Calculated properties

ScBrI₂ (space group Cm) was studied in LDA, where its volume equals 38.7 Å^3/atom.

Cd2GeSiAs4 (space group I-42m) was studied in r2SCAN, where its volume equals 24.7 Å^3/atom.

Ti₂W₃CN₄ (space group P3m1) was studied in PBEsol+DMFT, where its largest screened d-shell local moment in the paramagnetic phase equals 0.188 μ_B, its maximum instantaneous local moment of a d shell equals 1.437 μ_B and its quasiparticle mass enhancement equals 1.132.

Within PBEsol, Sc₁₀CuAu (space group I4/mmm) is found to have a volume of 21.8 Å^3/atom.

Y3TiO (space group Pm-3m) (on the lattice of Y3ZrO) was studied in HSE06, where its computed band gap equals 0.00 eV.

Zn₃GaAlSe₆ (space group R3m) was studied in r2SCAN, where its formation enthalpy equals -0.77 eV/atom.

Within HISS, Li₃Tl (space group Fm3̄m) (remark: without LO-TO splitting) is found to have an ω_max(Γ) of 345 cm^-1.

cubic inverse perovskite Ca₃GeO (uniaxial [001] strain of +1.5%, laterally clamped) was studied in PBEsol, where its strain energy Es equals 1.662 meV/atom and its tension-positive uniaxial stress equals 1.799 GPa.